Simulation summary

We ran r²SCAN on an O atom (bonded to 1 In and 2 Ga; 2.88 Å from the defect) at an O vacancy holding two H (charge +2; as one H on metal and a hydroxyl; the missing O was bonded to 1 In and 2 Ga; nearest metals Ga at 1.9 Å, In at 2.1 Å, Ga at 2.5 Å, In at 3.1 Å and Ga at 3.5 Å) in amorphous multicomponent oxide with In, Ga and Zn cations in a mole ratio of 2:3:1 (remark: not checked against measurements; a learned potential made the glass; without the cell's charged background, about 0.2 eV higher per unit of positive charge; with the core hole its sign may differ) and found that its initial-state O 1s core-level shift (CLS) from the mean O binding energy in the defect-free film is 0.43 eV and its initial-state oxygen 1s core-electron binding energy minus that of the same atom without the defect is 0.33 eV.
We ran rev-vdW-DF2 on the reaction SiH3CH3* → SiH2CH3* + H* on Si-terminated TaSi2(10-12) precovered with 7.9 CH3 per nm² (1.53 nm² cell) (remark: this method missed its lab check on clean surfaces' barriers; the surface itself rearranges; the layer rearranges into a higher form than its reference, and a lower one may exist; an adsorbed state may be short-lived; the layer has a lower arrangement that the search missed; counts from the reactant's rearranged layer; the top may be too high, as its layer is in a higher form than the reactant's; only an estimate, as no saddle converged) and found that its reverse activation energy relative to the separately adsorbed products is 0.74 eV.
When wurtzite-structure ZnO with 4.17% cation-site occupancy by yttrium and 2.08% charge-compensating metal-site vacancies (no applied stress, one SQS realization with cell contents Zn45Y2O48) is calculated with HSE06 on r²SCAN+rVV10 geometries (remark: this method missed its lab check), the computed VBM–CBM gap (counting any defect levels) is 2.63 eV.
We ran r²SCAN ΔSCF on r²SCAN+rVV10 geometries on an O atom (in C10H10O3Y; bonded to O and C; one of 2 alike) of the adsorbed product of the step O-Y(C5H5)2* + O3 → O-Y(C5H5)(C5H5O3)* (earlier: YCp3 binds at O-H and loses Cp as CpH) on α-cristobalite SiO2(101) with 4.9 single silanols per nm² (coverage 0.61 per nm²) (remark: its lab check passed, but had no case like this; the product may have lower forms) and found that its O 1s CLS in the initial-state approximation, relative to the substrate peak is 1.46 eV.
When the reaction acac* + O* → CH3C(O)CHC(CH2)O* + OH* on Rh(100) (acac: acetylacetonate) is calculated with rev-vdW-DF2, the r(C···H) of the scissile bond in the transition structure is 1.41 Å, the forming H-O bond distance at the TS is 1.20 Å, the TS imaginary mode frequency with a frozen slab (absolute value) is 1244 cm⁻¹, the transition-state net Bader charge of the adsorbate is -1.36 e and the zero-point energy contribution to the forward activation barrier is -0.13 eV.
We ran PBEsol ΔSCF on r²SCAN+rVV10 geometries on an N atom (in C12H29N3Ta; bonded to 2 C and Ta; one of 2 alike) of reacted Ta(NtBu)(NEt2)3 (split into C12H29N3Ta (on Si) and C4H10N (on Si)) on pristine p(2×2)-reconstructed Si(100) with buckled dimers (coverage = 0.42/nm2) (remark: not checked against measurements; other products may be lower) and found that its N 1s core-level shift relative to N bonded to 2 C and Ta in gas-phase Ta(NtBu)(NEt2)3 is 0.73 eV.
When Si–Si bond cleavage by aqueous NH2O⁻ at the (100)-like SiH2-Si edge site of the H-terminated Si10 cage cluster (1 M etchant, 3 more waters treated explicitly, associative channel) is calculated with ωB97M-V/SMD//B3LYP-D4 (remark: this method missed its lab check), the electronic energy of the pre-reaction complex with respect to the separated reactants is -39.7 kJ/mol, the electronic energy of the first transition state (Si-O bond formation) relative to the separated reactants is -42.7 kJ/mol, the electronic energy of intermediate 1 (adduct) referenced to the infinitely separated reactants is -59.0 kJ/mol, the second-transition-state electronic energy ΔE measured from the isolated reactants (Si–Si bond scission) is -23.1 kJ/mol, the electronic energy of the post-cleavage intermediate Int2 (new ligand on the central atom) relative to the separated-reactant asymptote is -49.9 kJ/mol and the ΔE_elec of I3 relative to the reactant asymptote, bond broken and new group on the central atom is -25.7 kJ/mol.
When Cu on Zn's site next to interstitial Li in wurtzite ZnO (P63mc) (charge +1, spin 1/2, about C1 symmetry, nucleus: Cu with 4 O at 1.87 to 2.29 Å and 1 Li at 2.41 Å, part of the defect and with the most spin) is calculated with PBEsol on HSE06 geometries (remark: transition-metal guests' couplings missed their lab check; much of the isotropic part may be the PAW potential's error; the orbital term is left out, and may be large), the isotropic hyperfine coupling constant a_iso for ⁶³Cu is -107 MHz.
When iron replacing lanthanum in A-lanthanum sesquioxide (spin magnetic moments of 7 and 6 μB in charge states +2 and +1, respectively) is calculated with DD-r²SCAN (remark: the host itself traps this carrier about as well), the double donor level (+2/+1) above Ev is 1.15 eV and the double donor level (+2/+1) below Ec is 4.88 eV.
We ran r²SCAN on a self-supporting film (orientation (101), thickness 0.45 nm) of tetragonal Al3Hf intermetallic (I4/mmm, No. 139) (D022, 5 layers thick, both faces Al-terminated, termination plane 0.90 Å over the next Al layer, T = 300 K, conduction along [010], decomposed within atom-centred spheres) and found that its fraction of the ballistic conductance carried by layer 1 from the top (Al) is 11.0 %, its fraction of the ballistic conductance carried by layer 2 from the top (Al) is 6.8 % and its fraction of the ballistic conductance carried by layer 3 from the top (Hf) is 64.4 %.
We ran r²SCAN+rVV10 on rutile TiO2 with 1 Ti replaced by Y and 1 interstitial lithium in a supercell of 16 formula units (energetically preferred among sampled configurations, mechanically free, P1 structure) (remark: not checked against measurements; the rutile cell can't hold a distortion that may lower it) and found that its average length of the bonds to titanium is 1.949 Å, its minimum bond length around Ti is 1.814 Å, its effective co-ordination number of titanium is 5.7, its maximum displacement d_max of Ti from its ideal site is 0.26 Å, its average length of the bonds to yttrium is 2.195 Å and its minimum bond length around Y is 2.152 Å.
We ran r²SCAN+rVV10 on the band of the Pt-C stretch of CH3 bonded to two Mo and Pt (mixed with the Pt-C stretch of CH3 bonded to Pt; one mode per cell) at the reacting site after the step Pt(MeCp)Me3 → Pt(MeCp)Me2* + Me* on clean (110) surface of molybdenum (1.1 nm² surface cell) (remark: other bonds also changed, which the equation doesn't show; the product may have lower forms) and found that its average bond length for the stretching mode is 2.098 Å, its Cartesian force constant of the bonded pair projected onto the bond axis is 7.9 eV/Å² and its share of the assigned vibration in the band is 68 %.
We ran HSE06 at r²SCAN's lattice on a hydrogen interstitial defect paired with chlorine replacing oxygen in cubic red copper oxide (Cu2O) (Pn-3m, No. 224) (charge -2, C1 symmetry, local vibrational mode: the highest of 3, mainly a stretch of Cu-H) (remark: the structure may be metastable in r2SCAN) and found that its harmonic wavenumber ν̃ is 1652 cm⁻¹.
When the etch step ClF3(g) → ClF2 (near the surface, with no covalent bond to it) + F (on 1 Se), where the ClF2 is held as an anion (ClF3 breaking its Cl-F bond) on monolayer MoSe2 (cell area 1.51 nm²) is calculated with transition-state theory on r²SCAN+rVV10 (remark: not checked against measurements), the log10 of the reaction rate per free site in s⁻¹ from the gas phase at 1 Torr and 250 °C is 3.7, the log10 of the reaction rate per free site in s⁻¹ from the gas phase at 1 Torr and 600 °C is 3.3, the common logarithm of the rate coefficient in s⁻¹ for crossing the barrier from the adsorbed state at 25 °C is 9.0, the common logarithm of the rate coefficient in s⁻¹ for crossing the barrier from the adsorbed state at 250 °C is 10.6 and the common logarithm of the rate coefficient in s⁻¹ for crossing the barrier from the adsorbed state at 600 °C is 11.5.
When the homogeneous gas-phase protolytic reaction between Ta(CH3O)2F3 and CH3OH producing Ta(CH3O)3F2 and HF is calculated with ωB97X-D3(BJ), the reacting Ta-F bond length in reactant 1 is 1.92 Å, the Mayer bond order of the reacting Ta-F bond in the first reactant is 0.92, the q(Ta) (Hirshfeld, reactant 1) is 0.94 e, the bond distance d(H–O) (reactant 2, reacting bond) is 0.96 Å and the H–O Mayer bond order in the second reactant (reacting bond) is 0.98.
When an O atom (bonded to 4 Ga at 1.87 to 2.22 Å) in amorphous In-Ga oxide (In:Ga = 1:2) (defect-free, quenched sample 7) is calculated with HSE06 on r²SCAN geometries (remark: such values missed their lab check; a learned potential made the glass), the ¹⁷O quadrupole coupling C_Q (eQV_zz/h) is 2.73 MHz.
We ran harmonic transition-state theory on RPBE//rev-vdW-DF2 on the cleavage of adsorbed SiHCl3 to adsorbed SiCl3 plus adsorbed H on Ru/Si-terminated CsCl-type RuSi(110) precovered to 16.5 Ru per nm² (supercell area of 0.97 nm²) (remark: the program warned about an electronic state; an adsorbed state may be short-lived; it may split as it lands; the saddle is mainly another motion than the bond's breaking; may be too fast, as any rise to the separated fragments isn't counted; the reactant is unbound in this method, so this means little) and found that its base-10 logarithm of the forward reaction rate constant in s⁻¹ at 200 °C is 13.0, its base-10 logarithm of the forward reaction rate constant in s⁻¹ at 300 °C is 12.9 and its base-10 logarithm of the forward reaction rate constant in s⁻¹ at 400 °C is 12.8.
We ran HSE06 (relaxed in HSE06) + transition-state theory with r²SCAN prefactors on interstitial H in a non-crystalline In-Ga-Sn mixed oxide (In:Ga:Sn = 1:1:1 by moles of metal) (site average) (remark: a learned potential made the glass; not checked against measurements; in r2SCAN it would probably ionise first at some sites) and found that its log10 of the hop rate (s⁻¹) for the lowest-barrier H jump between metal atoms, charge state -1, 100 °C is 4.2, its log10 of the hop rate (s⁻¹) for the lowest-barrier H jump between metal atoms, charge state -1, 250 °C is 6.8 and its log10 of the hop rate (s⁻¹) for the lowest-barrier H jump between metal atoms, charge state -1, 400 °C is 8.3.
We ran r²SCAN+rVV10 on the band of the bend of OH bonded to Al (one mode per cell) on OH-terminated α-Al2O3(0001) with 5.1 terminal OH nm⁻² and 5.1 bridging OH nm⁻² (1.4 nm² surface cell) (remark: such values missed their lab check in r2SCAN+rVV10) and found that its band position (harmonic approximation) is 665 cm⁻¹.
We ran ωB97M-V//ωB97X-D3(BJ) on the gas-phase ligand exchange Ti(CH3)2Cp2 + Si2H6 → TiH(CH3)Cp2 + CH3SiH2SiH3 (remark: not checked against measurements) and found that its ΔH_rxn at 298 K is -31.1 kJ/mol, its ΔGr at 1 bar and 100 °C is -43.5 kJ/mol, its ΔGr at 1 bar and 200 °C is -46.5 kJ/mol, its ΔGr at 1 bar and 300 °C is -49.3 kJ/mol and its ΔGr at 1 bar and 400 °C is -52.2 kJ/mol.
We ran ωB97X-D3(BJ) on the gas-phase ligand-exchange TS for IrH3F3 + AlH3 → IrH4F2 + AlH2F (quartet spin surface) and found that its interatomic distance R(Ir-F) of the cleaving bond is 2.23 Å, its Mayer bond order of the breaking Ir–F bond is 0.17, its interatomic distance R(Al-H) of the cleaving bond is 1.61 Å, its Mayer bond order of the breaking Al–H bond is 0.86, its distance between the Ir and H atoms of the bond being made is 2.80 Å and its MBO of the forming Ir–H bond is 0.09.
When the reaction Si3H8* → SiH3SiHSiH3* + H* on Si-terminated PtSi(011) (axes b < a < c) precovered with 5.1 F per nm² (1.58 nm² cell) is calculated with optB88-vdW//rev-vdW-DF2 (remark: the same calculation in rev-vdW-DF2 missed its lab check on clean surfaces' barriers), the reverse activation energy relative to the separately adsorbed products is 0.35 eV.
When InGaZnO4 (R3m) with Ta on 11.1% of the Ga sites (1.4×10²¹ cm⁻³) (crystal with Ga and Zn in separate layers, periodic array of neutral dopants, at the undoped r2SCAN lattice, site symmetry m, no spin-orbit coupling) is calculated with HSE06 on r²SCAN geometries (remark: not checked against measurements; another form is close in energy, and other methods may prefer it), the dopant-induced VB edge shift (host-core reference) is -0.123 eV, the retained spectral weight at the valence band maximum (VBM) is 88 %, the Ta-projected weight of the valence-band edge is 0.2 %, the energy shift of the bottom of the conduction band on doping, with the cores of the host atoms lined up is -0.259 eV, the spectral weight retained by the conduction band edge is 99 % and the Ta character at the bottom of the conduction band is 1.1 %.
We ran r²SCAN on HfO2 with the monoclinic P21/c structure, Sc acceptors on 6.25% of the cation sublattice, O-site vacancies (1.56%) providing charge compensation (epitaxially strained to the (111) plane of the polar phase at +1% biaxial strain, in its own lowest-energy orientation, single Hf30Sc2O63 SQS) (remark: not checked against measurements) and found that its energy relative to the polar orthorhombic Pca2_1 film is 24.5 meV per formula unit.
When the reaction Sn(OCH3)3* + F* → Sn vacancy + SnF(OCH3)3(g) at a top Sn atom (originally bonded to 6 F) on SnF4(001) surface (1.65 nm² supercell) is calculated with r²SCAN+rVV10 (remark: not checked against measurements), the E_des of the etch product is 4.97 eV.
When a Ga atom (bonded to 4 O at 1.81 to 1.92 Å) in amorphous Ga-Zn-O with Ga:Zn = 5:1 (pristine structure from quench run 5) is calculated with r²SCAN (remark: such values missed their lab check; a learned potential made the glass), the ⁷¹Ga quadrupolar coupling constant C_Q is 17.5 MHz and the ηQ is 0.38.
We ran RPBE//r²SCAN+rVV10 on the etch step (*Ge)2(*GeH)Ge• + CH3Cl(g) → (*Ge)2(*GeH)GeCl + CH3(g) (the dangling bond taking Cl from CH3Cl) on dimerized Ge(100)-(2×1) with one terminal Ge-H bond per dimer atom (cell area 1.28 nm²) (remark: not checked against measurements) and found that its reactant adsorption energy (negative if bound) is 0.19 eV, its reaction energy from separated reactants to separated products is 0.21 eV, its reaction energy from separated reactants to adsorbed products is 0.25 eV and its E_des of the gaseous product is -0.04 eV.
When magnesium replacing hafnium paired with lanthanum replacing hafnium in ordered Hf0.5Zr0.5O2 (Pc, No. 7) (polar orthorhombic phase, Hf and Zr in alternate (001) planes, charge 0, spin 1/2, about C1 symmetry, nucleus: O with 2 Hf at 2.08 to 2.14 Å, 1 O at 2.15 Å and 1 Zr at 2.22 Å, 2.15 Å from the atom with the most spin) is calculated with HSE (remark: a lower, rearranged state exists), the isotropic hyperfine interaction with the oxygen-17 nucleus is -62.8 MHz, the ¹⁷O dipolar hyperfine coupling T (A∥ = a_iso + 2T) is -59.6 MHz, the CQ(¹⁷O) is -4.98 MHz, the quadrupolar asymmetry parameter ηQ is 0.17, the Voronoi atomic spin population ρ is 0.361 electrons and the integrated s spin density inside the atomic PAW sphere is 0.010 electrons.
We ran HSE on O_i point defect near the interface of a-Al2O3 on a-In3GaZn2O8 (2.7 Å into the amorphous In3GaZn2O8 from interface 1, bonded to 1 In + 1 O + 1 Zn at charge +1, bonded to 2 Ga + 1 In at charge -2) (remark: one site in one model; the glass itself may hold the carrier; the defect moves or rebonds away from this site; not converged with the cell's size; this method missed its lab check) and found that its ε(0/-2) − E_VBM, a-In3GaZn2O8 is 1.64 eV, its depth of the (0/-2) defect level below the conduction band edge of amorphous In3GaZn2O8 is 0.62 eV, its ε(0/-2) − E_VBM, a-Al2O3 is 1.48 eV and its depth of the (0/-2) defect level below the conduction band edge of amorphous Al2O3 is 3.96 eV.
We ran r²SCAN+rVV10 on the Rh(111)/Pca2_1-Hf0.5Zr0.5O2(111)/Rh(111) junction in short circuit (6 cation planes thick, ordered alloy, fcc Rh strained to fit the film, abrupt single-domain model, polarization counted from cubic fluorite, with 1/2 O removed and 1/2 N added for each outermost cation at its top interface, at the top electrode) (remark: this method missed its lab check; includes any change in the interface's bonding) and found that its Φn(P away from electrode) − Φn(P toward electrode) is 0.15 eV and its effective screening length of the metal–ferroelectric interface is 0.021 Å.
We ran r²SCAN on HSE06 geometries on germanium replacing zirconium paired with germanium replacing zirconium in monoclinic zirconium(IV) oxide (charge +1, spin 1/2, about Ci symmetry, nucleus: Zr with 7 O at 2.01 to 2.31 Å, 2.26 Å from the atom with the most spin, mean of 2 alike) (remark: the isotropic part is numerically unsure by about 3 MHz; the isotropic part lacks core polarization; in a test radical the isotropic part was over 25% off the all-electron value) and found that its isotropic component of the ⁹¹Zr hyperfine tensor is 2.71 MHz.
We ran HSE on O_i point defect near the interface of a-ZrO2 on a-Al2O3 (5.1 Å from interface 2 in a-Al2O3, bonded to 2 O for q = +2 and to 3 Al for q = -2) (remark: one site in one model; a metastable level; its depth differs with its charge; this method missed its lab check) and found that its ε(+2/+1) − E_VBM, a-ZrO2 is 1.26 eV, its depth of the (+2/+1) defect level below the conduction band edge of amorphous ZrO2 is 3.80 eV, its ε(+2/+1) − E_VBM, a-Al2O3 is 0.96 eV and its depth of the (+2/+1) defect level below the conduction band edge of amorphous Al2O3 is 4.48 eV.